{"compound": "pristine hexagonal La2O3(0001)", "system": "Si atom (bonded to 3 C and Cl) of intact adsorbed SiMe3Cl, coverage 0.83 × 10¹⁴ cm⁻²", "method": "r2SCAN ΔSCF on r2SCAN+rVV10 geometries", "remark": "not checked against measurements; at best metastable, as a reacted form is lower", "initial-state contribution to the Si 2p3/2 core-level binding-energy shift relative to Si bonded to 3 C and Cl in gaseous SiMe3Cl [eV]": 0.54}